Simulation summary

Task: estimate the HSE06 on r2SCAN+rVV10 geometries result for layered hexagonal (held flat) Al0.67Sc0.33N with Ga on 16.7% of the cation sites (clamped to the wurtzite phase's (0001) plane at +2% biaxial strain, one quasi-random Al24Sc16Ga8N48 cell) (remark: not checked against measurements).
Answer: highest occupied level with respect to that of the wurtzite film, using the anions for alignment 1.00 eV and conduction-band edge referenced to that of the wurtzite film, with anion-site alignment -0.35 eV

Task: estimate the HSE06 on r2SCAN+rVV10 geometries result for Sc-doped layered hexagonal GaN (16.7% of cation sites, layers held flat) (ε_xx = ε_yy = +2% referred to the wurtzite phase's (0001) plane, one SQS realization, Ga40Sc8N48) (remark: not checked against measurements).
Answer: highest occupied level with respect to that of the wurtzite film, using the anions for alignment 0.58 eV and conduction-band edge referenced to that of the wurtzite film, with anion-site alignment 0.31 eV

Q: What does HSE06 on r2SCAN+rVV10 geometries give for La-doped layered hexagonal Al0.67Sc0.33N (16.7% of cation sites, layers held flat) (ε_xx = ε_yy = +3% referred to the wurtzite phase's (0001) plane, one SQS realization, Al24Sc16La8N48) (remark: not checked against measurements)?
A: The highest occupied level with respect to that of the wurtzite film, using the anions for alignment is 0.60 eV and the conduction-band edge referenced to that of the wurtzite film, with anion-site alignment is -0.47 eV.

Q: What does HSE06 on r2SCAN+rVV10 geometries give for layered hexagonal (held flat) AlN with Sc on 50% of the cation sites (clamped to the wurtzite phase's (0001) plane at 0% biaxial strain, one quasi-random Al24Sc24N48 cell) (remark: not checked against measurements)?
A: The highest occupied level with respect to that of the wurtzite film, using the anions for alignment is 0.98 eV and the conduction-band edge referenced to that of the wurtzite film, with anion-site alignment is -0.59 eV.

Q: What does HSE06 on r2SCAN+rVV10 geometries give for layered hexagonal (held flat) AlN with In on 8.33% of the cation sites (clamped to the wurtzite phase's (0001) plane at +1% biaxial strain, one quasi-random Al44In4N48 cell) (remark: not checked against measurements)?
A: The highest occupied level with respect to that of the wurtzite film, using the anions for alignment is 1.19 eV and the conduction-band edge referenced to that of the wurtzite film, with anion-site alignment is 0.74 eV.

Task: estimate the HSE06 on r2SCAN+rVV10 geometries result for Y-doped layered hexagonal GaN (8.33% of cation sites, layers held flat) (ε_xx = ε_yy = -1% referred to the wurtzite phase's (0001) plane, one SQS realization, Ga44Y4N48) (remark: not checked against measurements).
Answer: highest occupied level with respect to that of the wurtzite film, using the anions for alignment 0.14 eV and conduction-band edge referenced to that of the wurtzite film, with anion-site alignment 0.01 eV

Q: What does HSE06 on r2SCAN+rVV10 geometries give for Zn/Si co-substituted AlN in the layered hexagonal phase, kept flat, with cation-site fractions of 8.33% and 8.33%, respectively (ε_xx = ε_yy = +2% referred to the wurtzite phase's (0001) plane, one SQS realization, Al40Zn4Si4N48) (remark: not checked against measurements)?
A: The highest occupied level with respect to that of the wurtzite film, using the anions for alignment is 0.73 eV and the conduction-band edge referenced to that of the wurtzite film, with anion-site alignment is 0.80 eV.

Q: What does HSE06 on r2SCAN+rVV10 geometries give for B-doped layered hexagonal GaN (4.17% of cation sites, layers held flat) (ε_xx = ε_yy = +1% referred to the wurtzite phase's (0001) plane, one SQS realization, Ga46B2N48) (remark: not checked against measurements)?
A: The highest occupied level with respect to that of the wurtzite film, using the anions for alignment is 0.12 eV and the conduction-band edge referenced to that of the wurtzite film, with anion-site alignment is 0.12 eV.

Q: What does HSE06 on r2SCAN+rVV10 geometries give for Gd-doped layered hexagonal GaN (16.7% of cation sites, layers held flat) (ε_xx = ε_yy = -3% referred to the wurtzite phase's (0001) plane, one SQS realization, Ga40Gd8N48) (remark: not checked against measurements; 4f levels left out)?
A: The highest occupied level with respect to that of the wurtzite film, using the anions for alignment is 0.20 eV and the conduction-band edge referenced to that of the wurtzite film, with anion-site alignment is -0.65 eV.

Task: estimate the HSE06 on r2SCAN+rVV10 geometries result for Gd-doped layered hexagonal GaN (8.33% of cation sites, layers held flat) (ε_xx = ε_yy = +2% referred to the wurtzite phase's (0001) plane, one SQS realization, Ga44Gd4N48) (remark: not checked against measurements; 4f levels left out).
Answer: highest occupied level with respect to that of the wurtzite film, using the anions for alignment 0.40 eV and conduction-band edge referenced to that of the wurtzite film, with anion-site alignment 0.24 eV

Task: estimate the HSE06 on r2SCAN+rVV10 geometries result for Lu-doped layered hexagonal GaN (8.33% of cation sites, layers held flat) (ε_xx = ε_yy = +3% referred to the wurtzite phase's (0001) plane, one SQS realization, Ga44Lu4N48) (remark: not checked against measurements).
Answer: highest occupied level with respect to that of the wurtzite film, using the anions for alignment 0.43 eV and conduction-band edge referenced to that of the wurtzite film, with anion-site alignment 0.32 eV

Q: What does HSE06 on r2SCAN+rVV10 geometries give for Y-doped layered hexagonal Al0.75Sc0.25N (8.33% of cation sites, layers held flat) (ε_xx = ε_yy = +3% referred to the wurtzite phase's (0001) plane, one SQS realization, Al32Sc12Y4N48) (remark: not checked against measurements)?
A: The highest occupied level with respect to that of the wurtzite film, using the anions for alignment is 0.89 eV and the conduction-band edge referenced to that of the wurtzite film, with anion-site alignment is -0.39 eV.